formula  symmetry  system  functional  remark  net spin on all the In atoms [electrons]  net spin on all the P atoms [electrons]  net spin on all the S atoms [electrons]
zinc-blende InP  F-43m  S on P's site next to a vacancy of In, charge 0, spin 1, about Cs symmetry  HSE06  the ground state is unsure  0.07  1.92  0.01